Computed values

Y₂FeIr₄Si₃ [P4̄m2] by r²SCAN => states at the Fermi level 0.43 per eV per atom